Simulation summary

gallium arsenide, Zn replacing Ga complexed with antisite Ga on the As sublattice, charge 0, spin 1/2, about Cs symmetry, nucleus: As with 4 Ga at 2.45 to 2.46 Å, 4.02 Å from the atom with the most spin, mean of 2 alike | DFT-HSE06 (remark: probably depends on the cell's size; the isotropic part lacks core polarization; in a test radical the isotropic part was over 25% off the all-electron value) | ⁷⁵As A-tensor principal value closest to zero 5.12 MHz | ⁷⁵As A-tensor principal value (second largest in magnitude) 7.40 MHz | ⁷⁵As A-tensor principal value A3 (ordered by increasing magnitude) 78.6 MHz